Computed values

formula; symmetry; case; theory; remark; result
bare NiSi(010), in the setting Pnma, whose b is the shortest axis; -; "C atom (bonded to 3 H and Al, and to Ni of the surface; C-Al 2.08 Å, C-surface Ni 2.20 Å) of intact adsorbed AlMe3, coverage 0.89 per nm²"; PBEsol ΔSCF on r2SCAN+rVV10 geometries; "not checked against measurements; the thin slab distorts; the surface is metastable, as it has a lower form; at best metastable, as a reacted form is lower"; C 1s binding energy plus the adsorbate-free surface's work function, minus the 1s binding energy of C bonded to 3 H and Al in gaseous AlMe3 -1.14 eV
C; Fd-3m; B on a lattice site paired with a monovacancy, charge +1, atom: C with 3 C at 1.53 to 1.56 Å and 1 B at 1.54 Å, 1.5 Å from the defect; PBEsol ΔSCF on r2SCAN geometries; such values missed their lab check; binding-energy shift of the C 1s photoemission peak from its position in the defect-free material -0.38 eV
pristine (-111) facet of m-HfO2; -; C atom (bonded to 2 O and C, and to O of the surface) of intact adsorbed acetic acid, surface concentration Γ = 0.76 nm⁻²; PBEsol ΔSCF on r2SCAN+rVV10 geometries; "not checked against measurements; at best metastable, as a reacted form is lower"; C 1s core-level shift (CLS) from the line of C with bonds to 2 O and to C in gas-phase AcOH -0.88 eV
bare amorphous InGaZnO4; -; "C atom (bonded to 3 H and C; 2.1 Å above the adsorbate-free surface's top heavy atom) of intact adsorbed InEt3, coverage 0.86 per nm²"; r2SCAN ΔSCF on r2SCAN+rVV10 geometries; "not checked against measurements; one small patch, and a learned potential made the glass; at best metastable, as a reacted form is lower"; "core-level C 1s binding-energy shift (relative to C bonded to 3 H and C in gaseous InEt3) -0.21 eV; initial-state part of the C 1s shift (relative to C bonded to 3 H and C in gaseous InEt3) 0.80 eV; final-state (screening) part of the C 1s shift (relative to C bonded to 3 H and C in gaseous InEt3) -1.01 eV"
SiO2/4H-SiC (polar faces); -; "C atom (bonded to 1 C at 1.30 Å and 2 Si at 1.83 Å; bonded to the added C; 6.1 Å into the 4H-SiC from the interface at the C face (000-1) of 4H-SiC) at interstitial C (charge +1; spin moment 1 μB; 5.3 Å into the 4H-SiC from the interface at the C face (000-1) of 4H-SiC) in a stack"; r2SCAN ΔSCF on HSE06 geometries; "atoms' shifts narrowly missed their lab check; one small model of the interface; the mean of any spin-split line; includes a move of the unpaired electrons, which photoemission may not show"; C 1s CLS vs. the mean BE inside defect-free 4H-SiC 1.01 eV
α-cristobalite SiO2(101) with 4.9 single silanols per nm²; -; "C atom (in C9H24N3Zr; bonded to 3 H and N; 3.3 Å above the adsorbate-free surface's top heavy atom) of the adsorbed product of the step O-H* + Zr(NEtMe)4 → O-Zr(NEtMe)3* + HNEtMe, coverage 0.61 per nm²"; r2SCAN ΔSCF on r2SCAN+rVV10 geometries; "not checked against measurements; the product may have lower forms"; "C 1s core-level shift (CLS) referenced to C bonded to 3 H and N in a free Zr(NMeEt)4 molecule 0.34 eV; initial-state part of the C 1s shift (relative to C bonded to 3 H and N in gaseous Zr(NEtMe)4) 0.75 eV; final-state (screening) part of the C 1s shift (relative to C bonded to 3 H and N in gaseous Zr(NEtMe)4) -0.41 eV"
Mo(110), with half a layer of O in threefold hollows (2×1); -; C atom (bonded to H, O and C, and to 2 Mo of the surface) of intact adsorbed MeCHO, coverage 0.89 per nm²; r2SCAN ΔSCF on r2SCAN+rVV10 geometries; not checked against measurements; "core-level C 1s binding-energy shift (relative to C bonded to H, O and C in gaseous MeCHO, after adding the adsorbate-free surface's work function) -4.08 eV; initial-state part of the C 1s shift (relative to C bonded to H, O and C in gaseous MeCHO, after adding the adsorbate-free surface's work function) 0.34 eV; final-state (screening) part of the C 1s shift (relative to C bonded to H, O and C in gaseous MeCHO, after adding the adsorbate-free surface's work function) -4.42 eV"
Ir(111) with a quarter monolayer of O adsorbed at fcc hollows in a (2×2) pattern; -; C atom (bonded to O and 2 C) of intact adsorbed hexafluoroacetylacetone (enol), surface concentration Γ = 0.98 nm⁻²; RPBE ΔSCF on r2SCAN+rVV10 geometries; "not checked against measurements; a bond of the surface opens"; core-level C 1s binding-energy shift (relative to C bonded to O and 2 C in gaseous Hhfac, 1.23, 1.43 and 1.54 Å from its heavy neighbours, after adding the adsorbate-free surface's work function) -3.33 eV
clean TiN(100); -; C atom (bonded to H and 2 C) of intact adsorbed hexafluoroacetylacetone (enol), surface concentration Γ = 0.86 nm⁻²; PBEsol ΔSCF on r2SCAN+rVV10 geometries; "not checked against measurements; at best metastable, as a reacted form is lower"; core-level C 1s binding-energy shift (relative to C bonded to H and 2 C in gaseous Hhfac, after adding the adsorbate-free surface's work function) -4.06 eV
p(2×2) asymmetric-dimer reconstruction of clean Si(100); -; "C atom (bonded to 3 H and C; one of 2 alike) of intact adsorbed SiH3(NEt2), surface concentration Γ = 0.85 nm⁻²"; HSE06 ΔSCF on r2SCAN+rVV10 geometries; "not checked against measurements; at best metastable, as a reacted form is lower"; core-level C 1s binding-energy shift (relative to C bonded to 3 H and C in gaseous SiH3(NEt2)) -0.34 eV
bare NiAl(110); -; "C atom (bonded to N and 2 C; 3.8 Å above the adsorbate-free surface's top heavy atom) of intact adsorbed benzotriazole, coverage 1.08 per nm²"; RPBE ΔSCF on r2SCAN+rVV10 geometries; not checked against measurements; core-level C 1s binding-energy shift (relative to C bonded to N and 2 C in gaseous benzotriazole, 1.36, 1.39 and 1.41 Å from its heavy neighbours, after adding the adsorbate-free surface's work function) -0.75 eV
clean Rh(111); -; "C atom (bonded to 3 H and N; one of 8 alike) of intact adsorbed Zr(NMe2)4, surface concentration Γ = 1.01 nm⁻²"; r2SCAN ΔSCF on r2SCAN+rVV10 geometries; not checked against measurements; "C 1s binding energy shift relative to C bonded to 3 H and N in gas-phase Zr(NMe2)4, with the work function of the adsorbate-free surface added -0.29 eV; initial-state part of the C 1s shift (relative to C bonded to 3 H and N in gaseous Zr(NMe2)4, after adding the adsorbate-free surface's work function) 2.02 eV; final-state (screening) part of the C 1s shift (relative to C bonded to 3 H and N in gaseous Zr(NMe2)4, after adding the adsorbate-free surface's work function) -2.31 eV"